Calculated properties

RPBE//rev-vdW-DF2 run on elementary step Al(CH3)3* + TiF4* → Al(CH3)3F* + TiF3* on the Al-terminated (110) surface of γ-TiAl (remark: a much lower path may exist; only an estimate, as no saddle converged; further bonds break past the saddle) finished: activation energy relative to the separately adsorbed reactants = 1.90 eV